Computed values

When an O atom (bonded to 1 Ga and 2 Zn; 3.93 Å from the defect) at interstitial H (charge +1; as a hydroxyl; nearest metals Zn at 2.4 Å, Zn at 2.4 Å, Zn at 2.6 Å, Zn at 2.8 Å and Zn at 2.8 Å) in a-GaZnO (Ga:Zn = 1:5) is calculated with DFT (r2SCAN) (remark: such values missed their lab check; a learned potential made the glass; includes a lasting rearrangement of the glass), the NQCC C_Q for ¹⁷O is 5.33 MHz and the quadrupolar asymmetry parameter ηQ is 0.24.
When wurtzite ZnO in which Na replaces 4.17% of the cations and 2.08% of the O sites are left vacant for charge compensation (zero stress, one Zn46Na2O47 special quasirandom structure (SQS)) is calculated with r2SCAN+rVV10, the volume/cation is 23.74 Å^3, the c/a is 1.606 and the mean wurtzite internal parameter u is 0.3828.